Computed values

Q: What does DFT (r2SCAN) give for a (10-1)-oriented surface of YAl3N4 (Cm)?
A: The E_surf is 1.43 J/m^2.

Task: estimate the r²SCAN+U result for a (100)-oriented surface of K2Mn3F8 (Cmmm).
Answer: E_surf 0.44 J/m^2

Task: estimate the DFT (r2SCAN) result for a (111)-oriented surface of PdInSb (F-43m).
Answer: E_surf 0.59 J/m^2

Task: estimate the DFT (r2SCAN) result for a (110)-oriented surface of half-Heusler ThRhSb.
Answer: E_surf 1.18 J/m^2

Task: estimate the r²SCAN+rVV10 result for the (110) surface of Ge2Te2S (Cmc21).
Answer: E_surf 0.35 J/m^2

Task: estimate the DFT (r2SCAN) result for a (111)-oriented surface of NaCl-type manganese monotelluride.
Answer: E_surf 0.32 J/m^2

Task: estimate the DFT (r2SCAN) result for the (211) surface of Heusler Co2FeGe (Fm-3m).
Answer: E_surf 2.26 J/m^2

Task: estimate the r²SCAN+rVV10 result for a (001)-oriented surface of Sc5As4Te (Immm).
Answer: E_surf 0.93 J/m^2

Task: estimate the DFT (r2SCAN) result for a (211)-oriented surface of Nb4GaB (P4/mcc).
Answer: E_surf 2.67 J/m^2

Task: estimate the DFT (r2SCAN) result for a (001)-oriented surface of ordered Mg0.5Hg0.5S (P-4m2).
Answer: E_surf 0.26 J/m^2

Task: estimate the DFT (r2SCAN) result for a (011)-oriented surface of Ni13Zn3 (Amm2).
Answer: E_surf 2.05 J/m^2

Q: What does DFT (r2SCAN) give for a (110)-oriented surface of TiSn4O10 (P-421m)?
A: The E_surf is 1.13 J/m^2.